Calculations on alpha-quartz silica (0001) (film 9.1 angstroms in thickness) with DFT (r2SCAN) yield an electron affinity of 4.39 eV. When SiO2 (amorphous) is measured, the electron affinity is 0.9 eV (298 K). Calculations on a sheet of BeSiCS with r²SCAN+D3(BJ) (remark: doubtful) yield an electron affinity of 4.31 eV.